Calculated properties

When TlScTe₂ [R3̄m, #166] is calculated with r2SCAN+rVV10, the effective mass of holes in the a–b plane is 0.28 m_e and the effective mass of holes in the c direction is 0.12 m_e.

When LiB [P63/mmc] is calculated with r2SCAN (remark: metallic, and in good metals electrons carry most of the heat), the B/G ratio is 2.05, the P-wave velocity V_P is 9.33 km s⁻¹, the transverse wave speed c_T is 5.07 km s⁻¹, the mean acoustic wave velocity is 5.66 km s⁻¹, the T_Debye is 761 K and the κ_ph,min is 2.2 W/(m·K).

We ran r2SCAN+rVV10 on CsHgPu₂Cl₈ [P2/m, #10] and found that its magnetization M is 0.00 μB/atom.

When Y₂Fe₂In [Cmmm, #65] is calculated with r2SCAN, the theoretical band gap is 0.00 eV.

When ScHBrCl [P6̄m2, #187] is calculated with r2SCAN with spin–orbit coupling, the spin splitting of the valence band is 3 meV and the conduction-electron spin splitting is 0.00 meV.

We ran r2SCAN on NiIr₂ [Immm, #71] and found that its E_f is -0.01 eV atom⁻¹.

We ran r2SCAN+U on HgV₂(P₂O₇)₂ [P1̄, #2] and found that its B/G ratio is 1.79, its P-wave velocity V_P is 5.39 km s⁻¹, its transverse wave speed c_T is 3.05 km s⁻¹, its mean acoustic wave velocity is 3.40 km s⁻¹, its T_Debye is 437 K and its κ_ph,min is 1.2 W/(m·K).

We ran r2SCAN on Ag₂MgSiS₄ [I4̄2m, #121] and found that its zz component of the Ag electric-field-gradient tensor in its principal axis system is -5.56 ×10²¹ V/m², its η_Q(Ag) is 0.00, its zz component of the Mg electric-field-gradient tensor in its principal axis system is 1.56 ×10²¹ V/m², its η_Q(Mg) is 0.00, its absolute value of the nuclear quadrupole coupling constant of magnesium is 7.49 MHz and its highest pure quadrupole resonance frequency of magnesium is 2.25 MHz.

When K₂CoNpO₆ [I4/mmm, #139] is calculated with r2SCAN+U shifted to the HSE06 gap, the theoretical offset of the absorption onset above the band gap is 0.62 eV, the direct absorption onset at α = 10 μm⁻¹ is 2.89 eV, the linear absorption coefficient (direct transitions, 589 nm) is 0.00 per μm and the limiting efficiency of a 0.5-micrometre-thick solar cell based on the direct absorption spectrum is 5.5 %.

We ran r2SCAN+rVV10 on RbAg2VBr8 [P-1] and found that its magnetization M is 0.00 μB/atom.

When Hf₆O [R3̄, #148] is calculated with r2SCAN, the B_0 is 135 GPa.

We ran r2SCAN+rVV10 on Sr₂MgBi₂ [Cmc2₁, #36] and found that its d_NN(Mg–Bi) is 2.90 Å and its d_NN(Sr–Bi) is 3.32 Å.

We ran r2SCAN on La2Pd4ZnSn3 [P-4m2] and found that its E_f is -0.82 eV atom⁻¹.

We ran r2SCAN on Y₂IrGa₃ [P6₃/mmc, #194] and found that its V/N is 18.6 A^3/atom.

We ran r2SCAN on ordered Sr₀.₅Ca₀.₅AlSiN₃ [P1, #1] and found that its B/G ratio is 1.76, its P-wave velocity V_P is 9.11 km s⁻¹, its transverse wave speed c_T is 5.18 km s⁻¹, its mean acoustic wave velocity is 5.76 km s⁻¹, its T_Debye is 749 K and its κ_ph,min is 2.1 W/(m·K).

We ran r2SCAN+rVV10 on Ag₃Br₂Cl₂ [P1̄, #2] and found that its Ag 4d partial density of states at the Fermi level per eV per Ag atom is 0.25, its Br 4p partial density of states at the Fermi level per eV per Br atom is 0.34 and its Cl 3p partial density of states at the Fermi level per eV per Cl atom is 0.22.

When Ca5Sn3Br16 [Cm] is calculated with r2SCAN+rVV10, the tin 5s occupation number per atom is 2.0, the occupied Sn 5s band centre relative to the VBM is -4.85 eV, the tin 5p occupation number per atom is 1.4, the bromine 4p occupation number per atom is 5.6 and the occupied Br 4p band centre relative to the VBM is -2.29 eV.

We ran HSE06 on ZrS₂IBr [P1̄, #2] and found that its theoretical smallest valence-to-conduction band separation at the same k-point is 2.27 eV, its theoretical electronic band gap E_g with SOC included is 2.16 eV and its theoretical lowest direct energy gap with spin–orbit effects is 2.24 eV.

When C₄H₁₀BrNO [P2₁/c, #14] is calculated with r2SCAN+rVV10, the electron DOS mass m_de is 1.8 m_e, the effective density of states at the conduction band edge at 300 K is 6e+19 cm^-3, the energy separation to the next conduction band is 0.21 eV, the m_h is 17 m_e, the DOS effective mass m*_DOS (holes) is 14 m_e and the effective density of states in the valence band at 300 K is 1.3e+21 cm^-3.

When PaRuP [P-6m2] is calculated with r2SCAN, the zz component of the Ru electric-field-gradient tensor in its principal axis system is 22.3 ×10²¹ V/m², the η_Q(Ru) is 0.00, the absolute value of the nuclear quadrupole coupling constant of ruthenium is 248 MHz, the highest pure quadrupole resonance frequency of ruthenium is 74.4 MHz, the zz component of the P electric-field-gradient tensor in its principal axis system is -0.92 ×10²¹ V/m² and the η_Q(P) is 0.00.

When Cu₂MnGeTe₂S₂ [Fmm2, #42] is calculated with r2SCAN, the magnetization M is 0.00 μB/atom.

We ran r2SCAN+rVV10 on RbAgS [Cmcm, #63] and found that its m_e* is 0.57 m_e.

When Fr2KSbI6 [Fm-3m] is calculated with r2SCAN+rVV10 shifted to the HSE06 gap, the direct absorption onset at α = 10 μm⁻¹ is 3.18 eV, the linear absorption coefficient (direct transitions, 589 nm) is 0.00 per μm and the limiting efficiency of a 0.5-micrometre-thick solar cell based on the direct absorption spectrum is 4.7 %.

When Ca₃AlSb₃ [Pnma, #62] is calculated with r2SCAN with spin–orbit coupling, the spin splitting of the valence band is 0.00 meV, the valence-band spin-splitting coefficient α is 0.00 eV Å, the conduction-electron spin splitting is 0.00 meV and the conduction-band spin-splitting coefficient α is 0.00 eV Å.

When CaSc₂Zn₆ [P6/mmm, #191] is calculated with r2SCAN, the C11 is 166 GPa, the C12 is 42.9 GPa, the C13 is 39.5 GPa, the C33 is 89.6 GPa and the C44 is 36.5 GPa.

We ran r2SCAN on In₇Sb [Fm3̄m, #225] and found that its V/N is 26.8 A^3/atom.

We ran r2SCAN+rVV10 on Na2LiY3Se6 [C2/m] and found that its energy above the ground-state hull is 7 meV atom⁻¹, its cohesive energy E_c is 4.74 eV atom⁻¹ and its theoretical density is 4.49 g cm⁻³.

When Mg₂Au₄Al₃ [Cmce, #64] is calculated with r2SCAN, the L* value is 83, the CIE 1976 a* coordinate is 5, the CIELAB b* is 3 and the CIELAB chroma is 6.

When SrLaMnTiO₆ [P2/c, #13] is calculated with r2SCAN+U, the magnetization M is 0.40 μB/atom.

When Y₃Pd₂Ga₄ [C2/m, #12] is calculated with r2SCAN, the ε_2 at 3 eV excluding the intraband (Drude) term is 10 and the ε_2 at 5 eV excluding the intraband (Drude) term is 8.4.

When C₉H₁₃ClN₂O₂ [P1̄, #2] is calculated with r2SCAN+rVV10, the mean atoms-in-molecules (AIM) basin volume for C is 10.1 Å³, the mean atoms-in-molecules (AIM) basin volume for H is 4.3 Å³, the mean atoms-in-molecules (AIM) basin volume for O is 19.1 Å³, the mean atoms-in-molecules (AIM) basin volume for N is 14.7 Å³ and the mean atoms-in-molecules (AIM) basin volume for Cl is 34.7 Å³.

When SrPd2F11 [I4/mcm] is calculated with r2SCAN, the plasma frequency is 0.72 eV, the rms band velocity at the Fermi level is 0.62 ×10⁵ m/s, the resistivity–mean free path product (ρλ) is 63.6 ×10⁻¹⁶ Ω m², the smallest intraband plasma frequency is 0.38 eV, the maximum plasma energy ħω_p is 0.85 eV and the figure of merit ρλ along the optimal transport axis is 48.2 ×10⁻¹⁶ Ω m².